Calculated properties

| Crystal | Space group | Case | Method | Remark | Computed largest Eg near the Fermi energy [eV] | experimental value |
|---|---|---|---|---|---|---|
| SrSnO₃ (strontium tin oxide) | Imma, no. 74 | Mo substitutional on Sn (Mo(Sn)), 1 in 8 | r²SCAN0 | doubtful | 3.100 | undoped SrSnO3 (orthorhombic perovskite, Pnma): band gap = 4.27 eV (indirect) |